Computed values

Task: estimate the DFT-PBEsol result for KAlSiO4 (No. 82) (+3.6% (110) biaxial strain, out-of-plane dimension fixed).
Answer: strain energy per atom 15.01 meV/atom and average in-plane stress (tensile positive) 4.055 GPa

Task: estimate the optB88-vdW result for MgGa2 (No. 191) (remark: doubtful).
Answer: average vF 11.78 10⁵ m/s